formula; symmetry; case; functional; theoretical E_gap [eV]
Al5Co2Ir2Ni; -; thin (110)-oriented layer, thickness ≈ 8 Å, indexed as {101} in the underlying tetragonal cell; BLYP; 0.0
Zr2TiGa2; P4/mbm; (100) surface, 10.5 Å film; DFT (r2SCAN); 0.0
Nb5V; C2/m; (010) surface, 6.8 Å film; DFT (PBEsol); 0.0
perovskite CaNbO3(001); -; t_film = 5.5 Å; BLYP; 0.0